With mBJ, we obtain for Ca2Bi2SbPO8 (Cm) (remark: doubtful) a hole mass (harmonic mean over directions) of 5.491 m_e.

Calculations on AgYOSe (R-3m) with LDA yield a hole mass (harmonic mean over directions) of 0.866 m_e.

Calculations on ordered InSe0.5S0.5 (Pmn21) with r2SCAN yield a hole mass (harmonic mean over directions) of 0.552 m_e.

With mTASK, we obtain for a two-dimensional structure of InSbS (C2/m) (2L) a hole mass (harmonic mean over directions) of 2.086 m_e.

Calculations on K2TlInAu4I8 (P222) with WC yield a hole mass (harmonic mean over directions) of 2.904 m_e.

With r2SCAN, we obtain for CaAl2O4 (calcium monoaluminate) (P21/m) (remark: doubtful) a hole mass (harmonic mean over directions) of 1.153 m_e.

Calculations on AlMnSi (I4mm) with PBEsol (remark: doubtful) yield a hole mass (harmonic mean over directions) of 1.084 m_e.

Calculations on ordered BeCu2Sn0.5Ge0.5S4 (C2) with r2SCAN yield a hole mass (harmonic mean over directions) of 0.572 m_e, a median energy of the optical transitions of 5.219 eV and an energy of mixing from BeCu2GeS4 and BeCu2SnS4 in the I-4 structure of 4.799 meV/atom.

With r²SCAN+D3(BJ), we obtain for a two-dimensional structure of PtSn4S5Se5 (Cm) (1-layer) a hole mass (harmonic mean over directions) of 0.489 m_e.

Calculations on ordered Ba0.25Sr0.75S (P4/mmm) with PBEsol+D3(BJ) yield a hole mass (harmonic mean over directions) of 0.500 m_e.

Calculations on WMoSSe3 (P21/m) with LDA yield a hole mass (harmonic mean over directions) of 0.941 m_e.

Calculations on NiMg6O8 (Fm-3m) with AK13 (remark: doubtful) yield a hole mass (harmonic mean over directions) of 4.910 m_e.